First-principles data

Task: estimate the r²SCAN+rVV10 result for Y₂InGe₂ (P4/mbm, #127) (partner: Al(111)).
Answer: r2SCAN+rVV10 work of adhesion W_ad with Al(111) 1.57 J/m^2 and r2SCAN+rVV10 wetting ratio with Al(111) 0.72

Q: What does r²SCAN+rVV10 give for BaMoO₃(100)/Ge(100), fit 3?
A: The shortest interfacial contact distance is 2.50 Å and the interfacial dipole energy is -1.31 eV.

Q: What does r²SCAN+rVV10 give for F-43m ZnS(110) on C2/m Al2O3(100)?
A: The work of separation (WoS) is 0.357 J/m^2, the shortest interfacial contact distance is 2.24 Å and the interfacial dipole energy is 0.319 eV.

Q: What does r²SCAN+rVV10 with HSE06 band edges give for Ba₃MgNb₂O₉(0001) on Al₄C₃(0001)?
A: The VBO (Ba₃MgNb₂O₉ − Al₄C₃) is -2.26 eV and the CBO (Ba₃MgNb₂O₉ − Al₄C₃) is -0.143 eV.

Q: What does G₀W₀@r²SCAN (with r²SCAN's spin-orbit coupling added) give for LiCa₂YHf₃ZrO₁₂ (P4₁, #76)?
A: The theoretical minimum direct band gap (G0W0+SOC) is 6.72 eV and the theoretical E_g,dir − E_g (G0W0+SOC) is 0.00 eV.

Task: estimate the r²SCAN+rVV10 result for Fm-3m NaCl(110) on Pna21 ZnGeN2(010).
Answer: work of separation (WoS) 0.544 J/m^2, shortest interfacial contact distance 2.30 Å and interfacial dipole energy -1.57 eV

Task: estimate the r²SCAN result for Ti₃Ge (Pm-3m, #221).
Answer: shear modulus 59 GPa and modulus of elasticity in tension 153 GPa

Q: What does r²SCAN+rVV10 with HSE06 band edges give for SrTiO₃(110) on GaP(110)?
A: The VBO (SrTiO₃ − GaP) is -3.07 eV and the CBO (SrTiO₃ − GaP) is -1.94 eV.

Task: estimate the r²SCAN+rVV10 with HSE06 band edges result for CaF₂(110) on Ba₃W₂O₉(11-23).
Answer: VBO (CaF₂ − Ba₃W₂O₉) -2.38 eV and CBO (CaF₂ − Ba₃W₂O₉) 2.18 eV

Task: estimate the r²SCAN+rVV10 result for CaO(100)/YOF(0001).
Answer: work of separation (WoS) 0.635 J/m^2, shortest interfacial contact distance 2.31 Å and interfacial dipole energy -0.813 eV

Task: estimate the r²SCAN+rVV10 result for Pmmn Cu3Al(021) on Fm-3m SrF2(111).
Answer: shortest interfacial contact distance 1.83 Å and interfacial dipole energy 1.34 eV

Q: What does r²SCAN+rVV10 give for F-43m CdS(110) on P63/mmc MoSe2(0001)?
A: The work of separation (WoS) is 0.269 J/m^2, the shortest interfacial contact distance is 3.37 Å and the interfacial dipole energy is 0.219 eV.